Relaxed structures from a DFT study of Cd on Ga's site next to interstitial H in GaP (F-43m)

They can include metastable forms, forms that only their symmetry keeps from distorting, and reference structures, such as a clean host or a free molecule. Many lattices were held, and may come from another functional. Learned potentials proposed many of the starting structures, and made any amorphous part.

A supercell with the defect (1 Cd, 107 Ga, 1 H and 108 P atoms, charge -1, net moment 1 μB), relaxed in HSE06:
217
Lattice="0 0 16.3558 0 16.3559 0 -16.3559 0 0" pbc="T T T"
Ga -13.633 2.726 0.001
Ga -8.187 2.735 0
Ga -2.728 2.716 -0.002
Ga -0.001 5.449 0.001
Ga -10.909 5.453 0.002
Ga -5.454 5.451 0
Ga -13.63 8.173 0.002
Ga -8.184 8.173 0.003
Ga -10.909 10.897 0.003
Ga -5.482 10.876 0.018
Ga -13.631 13.628 -0.001
Ga -8.209 13.599 0.019
Ga -0.009 16.354 -0.001
Ga -5.526 0.047 0.053
Ga -2.676 13.561 0.05
P -14.995 1.363 1.361
P -9.545 1.364 1.363
P -4.099 1.39 1.391
P -12.269 4.088 1.364
P -6.819 4.093 1.367
P -1.364 4.088 1.361
P -14.994 6.813 1.363
P -9.547 6.812 1.366
P -4.088 6.813 1.364
P -12.271 9.535 1.366
P -6.823 9.51 1.389
P -1.363 9.538 1.363
P -4.101 12.237 1.372
P -14.989 12.262 1.366
P -9.573 12.258 1.389
P -12.27 14.994 1.364
P -6.85 14.98 1.376
P -1.333 14.981 1.393
Ga -13.633 0.001 2.725
Ga -8.189 -0.001 2.736
Ga -10.906 2.726 2.725
Ga -5.452 2.742 2.743
Ga -0.003 2.724 2.723
Ga -2.725 5.449 2.725
Ga -13.631 5.451 2.726
Ga -8.181 5.453 2.728
Ga -10.905 8.177 2.729
Ga -5.454 8.162 2.739
Ga -0.001 8.176 2.725
Ga -13.629 10.901 2.727
Ga -8.182 10.899 2.728
Ga -2.727 10.896 2.734
Ga -16.338 13.63 2.744
Ga -10.92 13.628 2.74
Ga -5.452 13.631 2.721
Ga -2.727 16.354 2.718
P -12.269 1.364 4.088
P -6.821 1.367 4.093
P -1.364 1.363 4.087
P -14.994 4.088 4.087
P -9.544 4.089 4.089
P -4.089 4.1 4.1
P -12.268 6.814 4.09
P -6.82 6.809 4.099
P -1.362 6.813 4.088
P -14.993 9.538 4.089
P -9.544 9.538 4.095
P -4.09 9.533 4.096
P -12.273 12.262 4.099
P -6.816 12.266 4.088
P -1.36 12.262 4.093
P -14.981 14.994 4.101
P -9.55 14.992 4.097
P -4.09 14.993 4.088
Ga -0.001 0.001 5.449
Ga -2.725 2.726 5.449
Ga -10.909 0.002 5.454
Ga -5.455 0 5.451
Ga -13.631 2.727 5.451
Ga -8.181 2.727 5.454
Ga -10.904 5.453 5.453
Ga -5.453 5.456 5.456
Ga 0 5.451 5.45
Ga -13.629 8.178 5.453
Ga -8.178 8.18 5.458
Ga -2.724 8.173 5.452
Ga -10.901 10.904 5.457
Ga -5.453 10.904 5.453
Ga 0.001 10.901 5.453
Ga -13.625 13.63 5.456
Ga -8.178 13.629 5.453
Ga -2.727 13.628 5.451
P -14.994 1.364 6.813
P -9.547 1.366 6.812
P -4.088 1.364 6.812
P -12.268 4.09 6.814
P -6.82 4.099 6.81
P -1.362 4.088 6.812
P -14.992 6.814 6.814
P -9.542 6.817 6.818
P -4.088 6.813 6.812
P -12.265 9.54 6.817
P -6.816 9.543 6.82
P -1.359 9.534 6.811
P -14.983 12.262 6.809
P -9.539 12.266 6.819
P -4.089 12.266 6.815
P -12.268 14.994 6.813
P -6.816 14.993 6.816
P -1.362 14.994 6.812
Ga -13.628 0.002 8.173
Ga -8.184 0.002 8.174
Ga -10.904 2.728 8.178
Ga -5.453 2.739 8.162
Ga 0 2.726 8.176
Ga -13.629 5.453 8.178
Ga -8.178 5.457 8.181
Ga -2.723 5.454 8.173
Ga -16.353 8.177 8.177
Ga -10.899 8.182 8.182
Ga -5.448 8.173 8.173
Ga -13.624 10.904 8.18
Ga -8.168 10.914 8.191
Ga -2.723 10.897 8.173
Ga -16.342 13.628 8.162
Ga -10.908 13.633 8.174
Ga -5.451 13.63 8.185
Ga -2.731 16.351 8.179
P -12.27 1.366 9.535
P -6.822 1.388 9.51
P -1.362 1.364 9.537
P -14.992 4.089 9.538
P -9.543 4.094 9.539
P -4.089 4.097 9.532
P -12.264 6.817 9.54
P -6.815 6.819 9.543
P -1.359 6.812 9.535
P -14.987 9.538 9.538
P -9.537 9.545 9.545
P -4.087 9.527 9.527
P -12.262 12.266 9.543
P -1.337 12.258 9.509
P -14.984 14.992 9.531
P -9.554 14.995 9.528
P -4.089 14.993 9.544
P -6.809 12.273 9.556
Ga -16.346 -0.001 10.893
Ga -10.908 0.002 10.898
Ga -5.481 0.018 10.876
Ga -13.628 2.727 10.9
Ga -8.182 2.727 10.9
Ga -2.727 2.735 10.895
Ga -16.354 5.453 10.901
Ga -10.901 5.457 10.904
Ga -5.452 5.453 10.904
Ga -13.624 8.181 10.904
Ga -8.168 8.191 10.914
Ga -2.723 8.174 10.898
Ga -16.354 10.899 10.899
Ga -10.891 10.914 10.914
Ga -5.419 10.908 10.907
Ga -13.629 13.629 10.904
Ga -2.707 13.599 10.873
Ga -8.173 13.662 10.909
P -4.1 1.374 12.236
P -4.004 12.217 12.215
P -1.35 14.98 12.232
P -6.864 15.077 12.218
P -14.989 1.367 12.261
P -9.571 1.388 12.26
P -12.272 4.098 12.262
P -6.815 4.087 12.266
P -1.359 4.093 12.262
P -14.983 6.81 12.262
P -9.538 6.819 12.267
P -4.089 6.816 12.266
P -12.262 9.543 12.267
P -1.337 9.511 12.259
P -6.809 9.557 12.273
P -14.994 12.266 12.266
P -9.526 12.273 12.273
P -12.266 14.993 12.266
Ga -13.631 0 13.627
Ga -8.206 0.018 13.601
Ga -2.673 0.047 13.556
Ga -16.339 2.742 13.63
Ga -10.919 2.739 13.628
Ga -5.45 2.72 13.632
Ga -13.626 5.456 13.628
Ga -8.178 5.453 13.629
Ga -2.726 5.451 13.628
Ga -16.342 8.163 13.628
Ga -10.909 8.173 13.633
Ga -5.452 8.185 13.63
Ga -13.629 10.904 13.629
Ga -2.708 10.876 13.6
Ga -10.898 13.63 13.63
Ga -0.006 13.631 13.63
Ga -8.175 10.908 13.662
Cd -5.392 13.686 13.69
P -12.27 1.364 14.993
P -6.845 1.374 14.982
P -1.335 1.39 14.983
P -14.982 4.101 14.992
P -9.55 4.097 14.992
P -4.089 4.088 14.993
P -12.27 6.813 14.994
P -6.816 6.816 14.993
P -1.362 6.813 14.993
P -14.986 9.533 14.992
P -9.555 9.526 14.995
P -4.089 9.545 14.993
P -1.354 12.238 14.981
P -12.267 12.266 14.993
P -14.994 14.993 14.992
P -9.538 14.993 14.993
P -6.867 12.217 15.078
P -3.848 15.234 15.234
H -2.988 16.125 16.095
Ga -2.731 8.18 16.351
Ga -16.348 10.896 16.354
Ga -10.903 16.352 16.351
